hybrid DFT (HSE06) run on monoclinic gallia, interstitial carbon (C_i), q = +4 finished: minimum carbon–oxygen separation r_min = 1.25 Å, C–O distance (2nd to 3rd nearest O atoms) = 1.31 Å